DFT-PBEsol predicts that CaFeO2Cl(100) surface (space group C2/m, #12) (thickness t = 9.4 Å) (remark: not the ground state) has a surface energy of 0.56 J m⁻².
hybrid DFT (HSE06) gives ordered Cs0.25Rb0.75SrSb (space group I4mm, #107) a formation enthalpy of -0.89 eV atom⁻¹.
optB86b-vdW predicts that IrCu8(110) surface (space group I4/mmm, #139) (thickness t = 10.8 Å) has an electron work function of 4.69 eV.
HISS predicts that K_Ba in BaYB12 (space group Fm-3m, #225) (sublattice concentration 1/4) has an average DOS within approximately ±0.4 eV of the Fermi level of 0.055 states/eV per atom.
DFT (r2SCAN) gives Au_Ni in LaNiCuGa (space group R3m, #160) (sublattice concentration 1/8) an average DOS within approximately ±0.4 eV of the Fermi level of 0.682 states/eV per atom.
r²SCAN+D3(BJ) predicts that Ga6Se5S (space group Cm) has a hole effective mass (harmonic mean over directions) of 0.347 m0.
DFT (r2SCAN) predicts that Sb4As2SeS2 (space group C2/m) (remark: doubtful: it relaxed to a cell whose proportions differ from the given one's by over 8%) has a calculated energy band gap of 0.00 eV.
DFT (r2SCAN) gives Ga_In in Sc3Ni8In (space group R3m, #160) (sublattice concentration 1/4) an average DOS within approximately ±0.4 eV of the Fermi level of 0.793 states/eV per atom.
hybrid DFT (HSE06) gives Mg4Pt3(0001) surface (space group R-3m, #166) (thickness t = 14.1 Å) (remark: doubtful) an average DOS within approximately ±0.2 eV of the Fermi level of 0.307 states/eV per atom.
r²SCAN+D4 gives the (11-20) surface of Ca2AuO2Br (space group R-3m) (7.5 Å film) a conduction band minimum below the vacuum level of 1.57 eV.
hybrid DFT (HSE06) gives neutral V_S in a sheet of Hf3S3Se2Te (36-atom simulation cell) a calculated largest energy gap near the Fermi level of 1.298 eV and a largest local spin magnetic moment μ_spin of 0.000 μB.
DFT (LDA) predicts that Hf2TiNi(110) surface (space group P4/mmm, #123) (thickness t = 6.6 Å) (remark: doubtful: it includes the strain energy of another functional's geometry) has a surface energy of 2.19 J m⁻².